Computed values

formula; space group; theory; bulk elastic modulus [GPa]
Yb6NbO12 (ytterbium niobium oxide); R-3; PBEsol; 158
Sc4TiVPd6 intermetallic; C2/m; PBEsol; 131
Cd3As2O8; P-1; HSEsol; 60
SnZrCl6 (tin zirconium chloride); R-3; LDA; 27
Zr3NiAuCuAl3; P-6; PET-OMat-S (machine-learned potential); 123
CaLiZrIn; F-43m; HSE12s+SOC; 52
AgZnScSe3 (silver zinc scandium selenide); Cm; MACE-MPA-0 (machine-learned potential); 44
Mg2ZrPt3 intermetallic; P4/mmm; MACE-MPA-0 (machine-learned potential); 111
LiO2Cl; Cmcm; PBEsol; 25
Mg2YAg3 intermetallic; P4/mmm; HSE06; 61
MgZn5S2Te4; P3m1; MACE-MPA-0 (machine-learned potential); 44
NiPt2Au9 intermetallic; C2/m; PBEsol; 194
LiCdIrH6 (lithium cadmium iridium hydride); F-43m; PET-MAD-S 1.6 (machine-learned potential); 69
HfTiNb2Ge2 (hafnium titanium niobium germanide); I4mm; PET-MAD-S 1.6 (machine-learned potential); 136
Ca2AlGeP; P2_1/m; PET-OMAD-S (machine-learned potential); 50
Ru2Ge (ruthenium germanide); P-62m; PET-OMAD-S (machine-learned potential); 236
La2Ni2GeP; P-6m2; PBEsol; 106
AgCuAl intermetallic; Ama2; PET-MAD-S 1.6 (machine-learned potential); 108
In4NP2As; Amm2; PET-OMAD-S (machine-learned potential); 69
TiRh5 intermetallic; Cmmm; PET-MAD-S 1.6 (machine-learned potential); 217
TiNb2C2; Immm; PBEsol; 216
ScPtCoIn intermetallic; F-43m; PET-OMat-S (machine-learned potential); 131
CsRbPdH4; Pmmm; SevenNet-l3i5 (machine-learned potential); 14
ordered Sn0.75Ge0.25Se; Cm; rVV10; 17